Simulation summary

## amorphous In-Ga oxide (In:Ga = 1:5), Ga atom (bonded to 5 O; to 4 O without the defect; 2.69 Å from the defect) at interstitial H (charge -1; as a hydroxyl; nearest metals Ga at 2.3 Å, Ga at 2.5 Å, Ga at 2.6 Å, Ga at 2.7 Å and Ga at 2.7 Å)
DFT-r2SCAN results
remark: such values missed their lab check; a learned potential made the glass; metals trap two of the electrons, and in HSE06 such forms are almost never as stable as charge +1; includes a lasting rearrangement of the glass
NQCC C_Q for Ga-71: -23.5 MHz
quadrupole asymmetry parameter η: 0.40

## surface step CH3OH* + O* → CH3O* + OH* on an Mo(110) slab carrying 6.2 preadsorbed O atoms per nm², 1.12 nm² cell
rev-vdW-DF2 results
remark: this method missed its lab check on clean surfaces' barriers
Ea relative to separately adsorbed reactants: 0.40 eV
activation barrier for the back reaction starting from separately adsorbed products: 0.91 eV
ΔEa,app (covered − clean), with gas-phase reference states: 0.46 eV

## bare monoclinic HfO2(-111), Se atom (in HSe; bonded to H, and to 2 Hf of the surface) of reacted H2Se (split into HSe (on Hf) and H (on O)), coverage 0.76 per nm²
HSE06 ΔSCF on r2SCAN+rVV10 geometries results
remark: not checked against measurements; other products may be lower
selenium 3d5/2 core-electron binding energy shift (ΔCEBE) from Se bonded to 2 H in gaseous H2Se: -2.93 eV

## C6H6 on Si-terminated Mo3Si(110) with 17.7 preadsorbed Si atoms per nm², 1.35 nm² cell
r2SCAN+rVV10//rev-vdW-DF2 results
remark: the same calculation in rev-vdW-DF2 missed its lab check on clean surfaces; the search may have missed a lower arrangement of the layer
surface binding energy of the adsorbate, Eb (negative if bound): -0.65 eV
ΔΔE_ads vs. clean surface (positive = weaker binding): -0.07 eV

## [TiO(C5H7O2)2(H2O)] in water, distorted octahedral, singlet, ligand bound by 4 carbonyl O; ligand, in any protonation state: acetylacetonate
ωB97M-V/SMD//B3LYP-D4 with no outer waters results
Ti–O (ligand carbonyl) Wiberg bond order: 0.47
Wiberg bond index for Ti–O(oxido): 1.91
Ti–O(water) Wiberg bond order: 0.08

## θ-Al2O3 (C2/m), vacancy of O, on the O site with 3 Al neighbours at a mean 1.79 Å, net spin 0 μB at charge 0 and 1 μB at charge -1
HISS results
remark: such values missed their lab check
vertical optical transition energy for electron ionization at q = -1: 1.85 eV
vertical emission energy for radiative capture of a hole by the defect in charge state -1: 5.99 eV

## bixbyite Y2O3, Hf_Y-Hf_Y complex, charge -1, spin 1/2, on the Y site with 6 O at a mean 2.28 Å and the Y site with 6 O at a mean 2.28 Å, about C1 symmetry, nucleus: Hf with 6 O at 2.01 to 2.20 Å, part of the defect, 3.45 Å from the atom with the most spin
r2SCAN on HSE06 geometries results
Voronoi spin population of the atom: 0.002 electrons

## clean platinum (111) surface, ordered monolayer of the thiol C2H6S (R-SH → RS* + ½ H2, R = ethyl), 3.75 molecules per nm², 1 per cell
rev-vdW-DF2 results
remark: this kind of calculation missed its lab check; such changes were mostly too negative
work function shift relative to the uncoated surface: -2.10 eV

## the reaction Ti(CH3CH(CH3)O)4* → Ti(CH3CH(CH3)O)3* + CH3CH(CH3)O* on Si-terminated C54-TiSi2(111) precovered with 4.4 I per nm², 1.82 nm² cell
r2SCAN+rVV10//rev-vdW-DF2 results
remark: the same calculation in rev-vdW-DF2 missed its lab check on clean surfaces' barriers; the surface itself rearranges; the layer rearranges into a higher form than its reference, and a lower one may exist; any barrier to entering the layer is left out; only an estimate, as no saddle converged
transition-state energy relative to the gas-phase reactant: 0.06 eV

## a-InZnO (In:Zn = 1:5), O atom (bonded to 4 Zn; 2.79 Å from the defect) at interstitial H (charge -1; as H on metal; nearest metals In at 1.8 Å, Zn at 2.7 Å, In at 2.8 Å, Zn at 2.9 Å and Zn at 2.9 Å)
LAK on r2SCAN geometries results
remark: such values missed their lab check; a learned potential made the glass; usually not the lowest form at this charge; includes a lasting rearrangement of the glass
¹⁷O quadrupolar coupling constant C_Q: -2.16 MHz

## Si-O bond-breaking step in wet etching of SiO2 (modeled by the Si(OSiH3)(OH)2-OSiH3 cluster) by liquid water, 2 further explicit waters, in pure water, an alternative to the lowest path found, associative path
ωB97M-V/SMD//B3LYP-D4 results
remark: this method missed its lab check
Gibbs free energy barrier at 25 °C (largest rise from the reactants or any preceding minimum): 94.7 kJ mol⁻¹

## gas-phase abstraction Pt(MeCp)(CH3)3 + O → Pt(cyclo[C(CH2)CHCHCHCH])(CH3)3 + OH
PW6B95-D3(BJ)//ωB97X-D3(BJ) results
remark: the same calculation in ωB97M-V missed its lab check on transition metals' reaction enthalpies
298 K reaction enthalpy: -48.9 kJ mol⁻¹

## cubic In2O3, Ti_In-Zn_In complex, charge +1, spin 1/2, on the In site with 6 O at a mean 2.19 Å and the In site with 6 O at a mean 2.19 Å, about C1 symmetry, nucleus: In with 6 O at 2.12 to 2.26 Å, 2.26 Å from the atom with the most spin
PBEsol on HSE06 geometries results
remark: a lower, rearranged state exists
CQ(¹¹⁵In): 144 MHz
Voronoi spin population of the atom: -0.004 electrons

## MoSi2 (I4/mmm, tetragonal), S bound to the Mo vacancy, S next to 5 Si, including the vacancy's formation, S taken from S2 gas, removed Mo referred to the pure element
RPBE on rescaled r2SCAN geometries results
remark: not checked against measurements; vacancy energies converge slowly with the cell's size in this crystal
energy of solution ΔE_sol (ZPE not included): 4.86 eV
energy of solution corrected for zero-point vibrations using r2SCAN frequencies: 4.89 eV

## ferroelectric LiNbO3 (R3c), Co on Nb's site
DD-RSH-CAM results
remark: less sure for a partly filled d or f shell; a charge may not be stable; this method missed its lab check
(0/1-) thermodynamic transition level above the valence band edge: 2.41 eV
(0/1-) thermodynamic transition level below the conduction band edge: 3.79 eV
(3-/4-) thermodynamic transition level above the valence band edge: 5.76 eV
(3-/4-) thermodynamic transition level below the conduction band edge: 0.44 eV

## ZrN (Fm-3m, cubic), randomly distributed substitutional Ru on Zr sites, 12.0 per 100 lattice sites, or 24% of the Zr sites
DFT-PBEsol results
typical Ru–Ru nearest-neighbor distance: 3.26 Å
typical distance d(Ru–Zr) to the closest Zr atom: 2.90 Å
typical distance d(Ru–N) to the closest N atom: 2.10 Å
typical Zr–Zr nearest-neighbor distance: 3.11 Å
typical distance d(Zr–N) to the closest N atom: 2.19 Å
typical N–N nearest-neighbor distance: 3.00 Å

## O transfer from adsorbed N2O to the surface, leaving adsorbed N2, on Ir(111) already bearing 1.9 MeCp ligands per square nanometer, 1.61 nm² cell
optB88-vdW//rev-vdW-DF2 results
remark: the same calculation in rev-vdW-DF2 missed its lab check on clean surfaces' barriers
activation energy (Ea) relative to the adsorbed reactant state: 0.00 eV
activation barrier for the back reaction starting from separately adsorbed products: 2.05 eV
transition-state energy relative to the gas-phase reactant: -0.91 eV

## gaseous Hf(OMe)4(NHMe2), name: (dimethylamine)tetramethoxohafnium
G0W0@ωB97X-D3(BJ)//ωB97X-D3(BJ) results
remark: not checked against measurements
negative of the energy of occupied level 13 relative to vacuum, counted from the highest, degenerate levels grouped: 15.6 eV
negative of the energy of occupied level 14 relative to vacuum, counted from the highest, degenerate levels grouped: 16.2 eV
negative of the energy of occupied level 15 relative to vacuum, counted from the highest, degenerate levels grouped: 17.3 eV
negative of the energy of occupied level 16 relative to vacuum, counted from the highest, degenerate levels grouped: 21.4 eV
negative of the energy of occupied level 17 relative to vacuum, counted from the highest, degenerate levels grouped: 21.4 eV
negative of the energy of occupied level 18 relative to vacuum, counted from the highest, degenerate levels grouped: 23.3 eV

## clean AlN(10-10) surface, ordered monolayer of the phosphonic acid C6H6F9O3P (R-PO(OH)2 → RPO3H* + H*, R = 1H,1H,2H,2H-perfluorohexyl, H* on a surface anion)
BEEF-vdW on rev-vdW-DF2 geometries results
remark: not checked against measurements; a small difference, which magnifies errors; at one density or more, protons moved, so the layer isn't quite the equation's product
reaction energy ΔEr per molecule inserted into the monolayer (from 2.16 to 2.59 molecules/nm², negative if downhill): -5.8 eV
reaction energy ΔEr per molecule inserted into the monolayer (from 2.59 to 3.24 molecules/nm², negative if downhill): -7.8 eV

## NbC (Fm-3m, cubic), in tension along [110], other stresses relaxed
DFT-r2SCAN results
σ_true at 1% tensile strain: 4.83 GPa
σ_true at 2.5% tensile strain: 11.8 GPa
σ_true at 5% tensile strain: 21.7 GPa
σ_true at 7.5% tensile strain: 30.0 GPa

## Ta4N5 (I4/m, tetragonal), point defect Bi_N, the lowest of the inequivalent sites, rich limits set by the pure elements or spontaneous vacancies, ignoring other compounds
PBEsol on r2SCAN geometries results
remark: not checked against measurements
solution energy of Bi under Ta-rich conditions, relative to bulk Bi: 6.42 eV
solution energy of Bi under N-rich conditions, relative to bulk Bi: 8.69 eV

## bare Rh(111) surface, I atom (bonded to Ti, and to 2 Rh of the surface) of intact adsorbed TiI4, coverage 1.01 per nm²
RPBE ΔSCF on r2SCAN+rVV10 geometries results
remark: its lab check passed, but had no case like this; partly dissociated, with a bond stretched by over 18%; at best metastable, as a reacted form is lower
I 3d5/2 binding energy (referenced to the Fermi level, calibrated to one measured line): 619.86 eV

## La-W co-doped m-Hf0.5Zr0.5O2 (P21/c), 6.25 cat% La and 3.12 cat% W, stress-free, one quasi-random Zr15Hf14La2WO64 cell
r2SCAN+rVV10 results
average low-frequency dielectric constant at constant strain: 20.2
ε_min^S (static, smallest principal value): 16.2
intermediate principal component of the static permittivity tensor (clamped): 21.2
largest principal static dielectric constant at fixed strain: 23.1

## a-InGaO (In:Ga = 2:1), O atom (bonded to 3 In and 1 Ga; 3.99 Å from the defect) at an O vacancy (charge 0; the missing O was bonded to 4 In; nearest metals In at 1.8 Å, In at 1.9 Å, In at 2.4 Å, In at 2.5 Å and Ga at 3.5 Å)
LAK on r2SCAN geometries results
remark: such values missed their lab check; a learned potential made the glass
¹⁷O quadrupolar coupling constant C_Q: -2.79 MHz